{"formula": "PrHS", "sg": "P63/mmc", "xc": "r2SCAN meta-GGA", "lattice mismatch strain on Si(111) (best symmetry-preserving match) [%]": 3.3, "minimum matching area on Si(111) within 2% lattice mismatch [Å²]": 154, "in-plane strain for the best simple symmetry-conserving match to the silicon (111) substrate [%]": 3.3, "epitaxial strain on Si(111) (best simple match) [%]": 3.3}